When the (01-18) surface of Sr4Ta3VO12 (space group R-3) is calculated with r2SCAN (remark: perhaps lowered by a distortion), the surface energy is 1.24 J/m^2.

We ran r2SCAN on the (11-20) surface of Rb3Mo2N5 (space group R-3c) (remark: may be polar) and found that its surface energy is 0.78 J/m^2.

When a (110)-oriented surface of FeAl (iron monoaluminide) (space group P4/mmm) is calculated with r2SCAN, the surface energy is 1.80 J/m^2.

We ran PBEsol on YCuZn4(0001) (space group P-6m2) and found that its surface energy is 1.53 J/m^2.